(1 1 0) Mg$_{4}$Ca$_{3}$Ge$_{4}$ surface (space group Immm, orthorhombic); DFT (r2SCAN); surface energy 0.82 J/m²
InP: InP with 1 Be, 1 Mg and 2 H added, and 2 In removed, structure 6923d9; PBEsol; energy from the start 0.22 eV
CdLi$_{2}$GeSe$_{4}$ (space group I-4, tetragonal); r2SCAN+rVV10; density 4.36 g/cm³; energy above competing phases -15 meV/atom; cohesive energy 3.30 eV/atom [expt.: CdLi2GeSe4 (orthorhombic): density = 4.357 g/cm³ (X-ray density)]
Ac$_{4}$Ra$_{3}$O$_{9}$ (space group R3, rhombohedral); DFT (r2SCAN); volume 22.0 Å³ per atom
F–Si–O–Si–Br dimer structure under −1% strain; DFT (PBE); strain and crowding energy 0.24 eV per dimer; ionisation energy 5.75 eV
(001)-oriented orthorhombic Tm2Ni4InAl surface (space group Pmm2, No. 25); learned potential, on a structure that it relaxed and DFT didn't; adsorption energy of H by a learned potential, on a structure that it relaxed and DFT didn't -0.54 eV; adsorption energy of N by a learned potential, on a structure that it relaxed and DFT didn't -1.25 eV; adsorption energy of H less that of N by a learned potential, on a structure that it relaxed and DFT didn't 0.70 eV
Sn$_{3}$Cd$_{2}$Hf$_{5}$B$_{6}$ (space group P3m1, trigonal); DFT (r2SCAN); volume 15.5 Å³ per atom
ScBeAlC2 (space group P2/m); DFT (r2SCAN); energy of formation -0.51 eV per atom